{"compound": "4H-SiC", "space_group": "P6_3mc", "system": "nitrogen–vacancy complex (N_C–V_C), hexagonal and quasi-cubic C sites, net spin 0 μB at charge +1 and 1 μB at charge 0, metastable configuration at charge +1", "method": "DD-r2SCAN", "remark": "such values missed their lab check", "emission FWHM at 0 K for electron capture in charge state +1 [eV]": 0.41, "PL band width W(0 K) for hole capture by the 0 state [eV]": 0.39}
{"compound": "AlN", "system": "molybdenum-for-aluminum substitution, total spin moment of 4 μB in the -1 charge state and 5 μB in the -2 charge state", "method": "r2SCAN meta-GGA", "remark": "such values missed their lab check", "PL band width W(0 K) for hole capture by the -2 state [eV]": 0.46}
{"compound": "monoclinic HfO2", "space_group": "P2_1/c", "system": "nickel interstitial, total spin moment of 1 μB in the -1 charge state and 0 μB in the -2 charge state", "method": "HISS", "remark": "one charge is never the lowest (negative U); a lower electronic state was found; one vibration describes it poorly; the host also self-traps holes; such values missed their lab check", "PL band width W(0 K) for hole capture by the -2 state [eV]": 0.45}
{"compound": "Si", "system": "platinum–sulfur complex (Pt_Si–S_Si), total spin moment of 0 μB in the +2 charge state and 1 μB in the +1 charge state", "method": "HSE06 hybrid DFT", "remark": "such values missed their lab check", "emission FWHM at 0 K for electron capture in charge state +2 [eV]": 0.12, "PL band width W(0 K) for hole capture by the +1 state [eV]": 0.12}
{"compound": "monoclinic ZrO2", "space_group": "P2_1/c", "system": "technetium-for-zirconium substitution, total spin moment of 2 μB in the +1 charge state and 3 μB in the 0 charge state", "method": "HSE06 hybrid DFT", "remark": "such values missed their lab check", "emission FWHM at 0 K for electron capture in charge state +1 [eV]": 0.59}
{"compound": "α-Al2O3", "space_group": "R-3c", "system": "La on Al's site next to a vacancy of O, net spin 1 μB at charge -1 and 0 μB at charge -2", "method": "DD-r2SCAN", "remark": "the spin is unsure; a lower electronic state was found; such values missed their lab check", "PL band width W(0 K) for hole capture by the -2 state [eV]": 0.67}
{"compound": "GaN", "system": "arsenic–nitrogen complex (As_N–N_i), total spin moment of 1 μB in the 0 charge state and 0 μB in the -1 charge state", "method": "r2SCAN meta-GGA", "remark": "the pair isn't bound at some charges; such values missed their lab check", "PL band width W(0 K) for hole capture by the -1 state [eV]": 0.36}